We ran r²SCAN on MgIr3P2 (No. 12) and found that its electrons per atom (filled shells, Ir 5d) is 8.0, its band centre from the Fermi level (filled shells, Ir 5d) is -3.58 eV, its electrons per atom (filled shells, P 3p) is 3.6 and its band centre from the Fermi level (filled shells, P 3p) is -5.87 eV.
We ran r²SCAN+rVV10 on Ba6Po5Se (No. 12) and found that its mean Bader basin volume (Ba) is 30.3 Å³, its mean Bader basin volume (Po) is 59.6 Å³ and its mean Bader basin volume (Se) is 48.0 Å³.